Simulation summary

Calculations on Hf3CrPt12 (P4/mmm) with r2SCAN yield a Hf 5d partial density of states at the Fermi level per eV per Hf atom of 0.14, a Cr 3d partial density of states at the Fermi level per eV per Cr atom of 1.49 and a Pt 5d partial density of states at the Fermi level per eV per Pt atom of 0.50.
With r²SCAN shifted to the HSE06 gap, we obtain for Tl3ScP2O8 (P-3m1) a static refractive index n(0) of 2.00, a clamped-ion dielectric permittivity ε(∞) of 4.00, an index of refraction at 589 nm of 2.05, a birefringence in the long-wavelength limit of 0.067, a birefringence at a wavelength of 589 nm of 0.078 and an Abbe number (ν_d) of 26.
Calculations on Cr3Ti3Si5 (C2/m) with r2SCAN yield an avg. Bader vol. (Ti) of 10.0 Å^3, an avg. Bader vol. (Cr) of 11.0 Å^3 and an avg. Bader vol. (Si) of 16.5 Å^3.
Calculations on NbSb2 (C2/m) with r2SCAN yield an α_s (opaque sample) of 51 %, a luminous transmittance of a 10 nm thick film of 20 %, a hyperbolic window width of 0.00 eV and an average interband contribution to Im(ε) in the 800–2500 nm range of 17.
Calculations on Fe2O3 (Pna21) with r²SCAN+U yield an avg. Bader vol. (Fe) of 8.1 Å^3 and an avg. Bader vol. (O) of 12.4 Å^3.
Calculations on Rb3Mn2S4 (C2/c) with HSE06 yield a calculated bandgap energy of 0.00 eV.
With r2SCAN, we obtain for Ga4Pt2La3 (C2/m) a La 5d partial density of states at the Fermi level per eV per La atom of 0.43, a La 4f partial density of states at the Fermi level per eV per La atom of 0.066, a Pt 5d partial density of states at the Fermi level per eV per Pt atom of 0.14, a Ga 4s partial density of states at the Fermi level per eV per Ga atom of 0.020 and a Ga 4p partial density of states at the Fermi level per eV per Ga atom of 0.28.
With r2SCAN, we obtain for Au4CuSi (P-1) a D(E_F) with spin-orbit interaction of 0.27 per eV per atom.
Calculations on PdRh2Ni (P4/mmm) with r²SCAN+SOC yield a magnetocrystalline anisotropy constant of 2.30 MJ/m³, a magnetic anisotropy energy (MAE) of 0.26 meV per magnetic atom, a magnetic anisotropy field H_K of 7.8 T, a magnetic hardness parameter κ of 2.29, a theoretical limit of the magnetic energy product (BH)_max of 110 kJ/m³ and a spin magnetization of 0.74 T.
With r2SCAN, we obtain for In3VTi4 (P4/mmm) a V_zz at the V nucleus of 6.66 ×10²¹ V/m², a η_Q(V) of 0.07, a size of the V NMR quadrupolar coupling C_Q of 8.37 MHz and a highest ν_NQR(V) of 1.79 MHz.
With HSE06, we obtain for Fe4MnSr5O10 (Fmmm) a calculated bandgap energy of 0.92 eV.
Calculations on Lu2GeBr2 (R-3m) with r²SCAN+rVV10 yield a ΔE(VB1–VB2) of 0.00 eV.